| Compound | Case | Theory | Remark | Isotropic hf interaction constant a of ⁶⁹Ga [MHz] | ⁶⁹Ga anisotropic hyperfine parameter b (A∥ = a + 2b) [MHz] |
|---|---|---|---|---|---|
| alpha-GaN | nitrogen–manganese defect pair (N_{i}–Mn_{Ga}), charge 0, spin 5/2, about C1 symmetry, nucleus: Ga with 4 N at 1.91 to 1.96 Å, 3.38 Å from the atom with the most spin | PBEsol on HSE06 geometries | a state with opposed spins is lower; not HSE06's ground state; the isotropic part lacks core polarization | 39.9 | 4.91 |